First-principles data

[HSE06] Zn2RbI5 in C2, #5: cell parameter a = 13.09 Å, lattice constant b = 6.272 Å, cell length c = 8.664 Å, density = 3.988 g/cm³, ⟨dNN⟩ = 2.751 Å, interaxial angle β in the conventional cell = 95.33 deg
[PBEsol] MgRbCsH4 in Cmcm, #63: average electron effective mass = 0.46 m_e
[PET-OMat-S (machine-learned potential)] Sc4SiPS2 in Fmmm, #69: energy relative to the ordered I-4m2 structure = 11.17 meV/atom
[LDA (VWN)] ReTa2S4Se2 in P3m1, #156: D(E) averaged from about 0.2 eV below to about 0.2 eV above EF = 0.806 states/eV per atom, spin polarization near EF = 3.62 %, largest atomic spin magnetic moment = 0.174 μB
[PBEsol+U] U4Te3O4 in I4/mmm, +4.5% uniaxial strain along [001]: magnetization M = 0.9 μ_B/atom
[r2SCAN] FeTi2N in R-3m, #166: single-crystal elastic constant C33 = 289.2 GPa, single-crystal elastic constant C44 = 16.65 GPa, largest atomic spin magnetic moment = 2.311 μB
[r2SCAN+D3(BJ)] InGa5Te3Se3 in Cm, +1% biaxial strain in the (001) plane, other dimensions held: ⟨dNN⟩ = 2.516 Å, minimum distance from Te to its nearest neighbors = 2.637 Å, longest Te bond length in the first coordination shell = 2.826 Å
[HSE06] Li8TeSe3O16 in P2: calculated minimum direct band gap = 4.314 eV, median energy of optical transitions = 11.92 eV
[LDA] Hf4S4Se3Te in P3m1: atomic volume = 22 A^3/atom
[r2SCAN+D3(BJ)] C7H7ClO4 in P-1, #2, at a pressure of 0.5 GPa (remark: doubtful: two programs disagree under rVV10): harmonic average of the effective mass of holes over crystal directions = 4.402 m_e
[evGW0@PBEsol] BiCs2SbO4 in C2, #5: calculated energy gap = 3.9 eV
[PBEsol] barium magnesium fluoride in Cmcm, #63, uniaxial strain ε = +1% along [010]: average electron effective mass = 0.50 m_e
[HSE12] RhLa2CaO6 in R-3, #148: magnetization M = 0.1 μ_B/atom
[r2SCAN+rVV10] Zr2WSe3Te3 in Cm, #8, at a pressure of 4 GPa: cell parameter a = 18.88 Å, lattice constant b = 3.632 Å, cell length c = 6.242 Å, density = 7.655 g/cm³, ⟨dNN⟩ = 2.663 Å, ⟨dNN⟩ (Zr site, 6-fold coordination) = 2.732 Å
[r2SCAN] InCu3SrSe4 in Ama2, #40: formation energy per atom = -0.8 eV atom⁻¹
[HSE06] CuAgB2Se4 in I-4, +0.5% biaxial strain in the (001) plane: out-of-plane strain ε⊥ for the (001) orientation = -0.654 %
[r2SCAN+D3(BJ)] Ga4Al4TeSe7 in P3m1, +1.5% biaxial strain in the (0001) plane, other dimensions held: average electron effective mass = 0.56 m_e
[LAK] ZnCuRuMg in Pmmm, #47, (001)-plane biaxial strain: +3.6%: D(E) averaged from about 0.2 eV below to about 0.2 eV above EF = 0.455 states/eV per atom, Fermi-surface average of vF = 4.174 10⁵ m/s
[PBEsol] Al16RhCuRu6 in C2/m, #12, (001)-plane biaxial strain: +3%: D(E) averaged from about 0.4 eV below to about 0.4 eV above EF = 0.292 states/eV per atom, ΔE vs. the undeformed cell = 17.56 meV/atom, mean in-plane stress σ∥ (positive = tensile) = 6.528 GPa
[r2SCAN+rVV10] Sn2MoS2Se4 in P3m1, #156, at a pressure of 4.5 GPa: relative volume change = -9.072 %
[AM05] Ni3Co2 in C2/m, #12: magnetization M = 1.0 μ_B/atom
[PBEsol] NiPt2Ti3Si3 in P3m1, #156: single-crystal elastic constant C13 = 111.7 GPa, single-crystal elastic constant C33 = 308.9 GPa, single-crystal elastic constant C44 = 74.17 GPa, VRH Poisson's ratio = 0.304, longitudinal sound velocity vl (polycrystalline) = 5.953 km s⁻¹, transverse sound velocity vt of the polycrystalline aggregate = 3.157 km s⁻¹
[r2SCAN+rVV10] PtPdNi6Si4 in Pm: D(E) averaged from about 0.4 eV below to about 0.4 eV above EF = 0.337 states/eV per atom
[r2SCAN] TlRhVLi in F-43m, #216, cell parameters taken from LiTaRhTl: incompressibility = 105 GPa